{"formula": "cubic K₆SrI₈", "sg": "Fm3̄m", "xc": "r2SCAN+rVV10", "conduction-band density-of-states effective mass [m0]": 0.34, "effective DOS N_c (T = 300 K) [cm⁻³]": 5e+18, "gap to the next-higher conduction band [eV]": 0.35, "m_h* [m0]": 3.0, "hole density-of-states effective mass [m0]": 5.4, "valence-band effective DOS at 300 K [cm⁻³]": 3.2e+20}
{"formula": "tetragonal MgSc₂Se₄", "sg": "I4̄2d", "xc": "r²SCAN", "conduction-band density-of-states effective mass [m0]": 2.3, "effective DOS N_c (T = 300 K) [cm⁻³]": 8.5e+19, "gap to the next-higher conduction band [eV]": 0.11, "m_h* [m0]": 0.52, "hole density-of-states effective mass [m0]": 0.52, "valence-band effective DOS at 300 K [cm⁻³]": 9.4e+18}
{"formula": "trigonal KTl₃Zn₂F₈", "sg": "P3̄m1", "xc": "r²SCAN", "conduction-band density-of-states effective mass [m0]": 1.4, "effective DOS N_c (T = 300 K) [cm⁻³]": 4e+19, "gap to the next-higher conduction band [eV]": 0.85, "m_h* [m0]": 17, "hole density-of-states effective mass [m0]": 18, "valence-band effective DOS at 300 K [cm⁻³]": 1.9e+21}
{"formula": "tetragonal MgCdSi₂P₄", "sg": "I4̄", "xc": "r²SCAN", "conduction-band density-of-states effective mass [m0]": 0.41, "effective DOS N_c (T = 300 K) [cm⁻³]": 6.6e+18, "gap to the next-higher conduction band [eV]": 0.75, "m_h* [m0]": 0.64, "hole density-of-states effective mass [m0]": 0.70, "valence-band effective DOS at 300 K [cm⁻³]": 1.5e+19}